DFT results

With PBE+D3(BJ), we obtain for a two-dimensional (2D) nanosheet of YBr₃ (yttrium bromide) (C2/m, no. 12) (1L nanosheet) an E_vac − E_VBM of 7.51 eV.